DFT results

At the DFT-LDA level, Ca₃PBr₃ in Pm3̄m shows a V/N of 26.8 A^3/atom.